First-principles data

Task: estimate the r2SCAN result for the 119Sn Mössbauer spectrum of Sc5Ti5Sn6 (space group Amm2).
Answer: mean isomer shift against CaSnO3 or SnO2 1.72 mm/s

Q: What does r2SCAN+rVV10 give for 119Sn Mössbauer spectroscopy of orthorhombic Cs2MgSn3Se8 (space group P2_12_12_1)?
A: The mean isomer shift against CaSnO3 or SnO2 is 1.57 mm/s.

Task: estimate the r2SCAN+rVV10 result for 119Sn Mössbauer spectroscopy of monoclinic Sn4AsSe6 (space group Cc).
Answer: mean isomer shift against CaSnO3 or SnO2 3.31 mm/s

Task: estimate the r2SCAN result for 119Sn Mössbauer spectroscopy of tetragonal Ba2ScMg3Sn4 (space group P-4m2).
Answer: mean isomer shift against CaSnO3 or SnO2 2.00 mm/s

Task: estimate the r2SCAN result for 119Sn Mössbauer spectroscopy of tetragonal La2IrPt3Sn4 (space group P-4m2).
Answer: mean isomer shift against CaSnO3 or SnO2 1.55 mm/s

Q: What does r2SCAN give for 119Sn Mössbauer spectroscopy of orthorhombic BaCaSn3 (space group Cmce)?
A: The mean isomer shift against CaSnO3 or SnO2 is 2.18 mm/s.

Task: estimate the r2SCAN result for the 119Sn Mössbauer spectrum of GdTi6Sn4 (space group R-3m).
Answer: mean isomer shift against CaSnO3 or SnO2 1.71 mm/s

Q: What does r2SCAN give for 119Sn Mössbauer spectroscopy of monoclinic Cu6Sn5?
A: The mean isomer shift against CaSnO3 or SnO2 is 2.07 mm/s.

Task: estimate the r2SCAN result for 119Sn Mössbauer spectroscopy of monoclinic CaAu3Sn3 (space group P2_1/m).
Answer: mean isomer shift against CaSnO3 or SnO2 2.54 mm/s

Q: What does r2SCAN give for the 119Sn Mössbauer spectrum of SmCu2Sn2 (space group P4/nmm)?
A: The mean isomer shift against CaSnO3 or SnO2 is 1.77 mm/s.

Q: What does r2SCAN give for 119Sn Mössbauer spectroscopy of tetragonal Sr2Pd3InSn4 (space group P-4m2)?
A: The mean isomer shift against CaSnO3 or SnO2 is 1.88 mm/s.

Task: estimate the r2SCAN result for the 119Sn Mössbauer spectrum of SrRhSn3 (space group I4mm).
Answer: mean isomer shift against CaSnO3 or SnO2 2.14 mm/s

Task: estimate the r2SCAN result for 119Sn Mössbauer spectroscopy of triclinic IrAg2Sn8 (space group P-1).
Answer: mean isomer shift against CaSnO3 or SnO2 2.32 mm/s

Q: What does r2SCAN+rVV10 give for 119Sn Mössbauer spectroscopy of monoclinic Sn4AsSeS2 (space group P2/m)?
A: The mean isomer shift against CaSnO3 or SnO2 is 3.37 mm/s.

Q: What does r2SCAN give for the 119Sn Mössbauer spectrum of Sn3O4 (space group P42/mbc)?
A: The mean isomer shift against CaSnO3 or SnO2 is 2.11 mm/s.

Q: What does r2SCAN give for 119Sn Mössbauer spectroscopy of orthorhombic CaSn3S4 (space group Cmmm)?
A: The mean isomer shift against CaSnO3 or SnO2 is 3.93 mm/s.

Task: estimate the r2SCAN result for 119Sn Mössbauer spectroscopy of tetragonal Sr2Ni4Sn3Ge (space group P-4m2).
Answer: mean isomer shift against CaSnO3 or SnO2 1.81 mm/s

Task: estimate the r2SCAN result for 119Sn Mössbauer spectroscopy of orthorhombic Mg4InSn3 (space group Pmmm).
Answer: mean isomer shift against CaSnO3 or SnO2 2.42 mm/s

Task: estimate the r2SCAN result for 119Sn Mössbauer spectroscopy of monoclinic Er3Cu4Sn4 (space group C2/m).
Answer: mean isomer shift against CaSnO3 or SnO2 1.67 mm/s

Q: What does r2SCAN+rVV10 give for the 119Sn Mössbauer spectrum of Ag2Sn3Br8 (space group C2/m)?
A: The mean isomer shift against CaSnO3 or SnO2 is 4.24 mm/s.

Q: What does r2SCAN give for 119Sn Mössbauer spectroscopy of monoclinic Rb3KZn2Sn2 (space group Pm)?
A: The mean isomer shift against CaSnO3 or SnO2 is 1.98 mm/s.

Task: estimate the r2SCAN result for 119Sn Mössbauer spectroscopy of triclinic Au7Sn5 (space group P-1).
Answer: mean isomer shift against CaSnO3 or SnO2 2.53 mm/s

Task: estimate the r2SCAN result for the 119Sn Mössbauer spectrum of Rh2CuSn4 (space group R-3m).
Answer: mean isomer shift against CaSnO3 or SnO2 1.89 mm/s

Q: What does r2SCAN give for 119Sn Mössbauer spectroscopy of monoclinic Sc2Ta4Sn3C3 (space group C2/c)?
A: The mean isomer shift against CaSnO3 or SnO2 is 1.98 mm/s.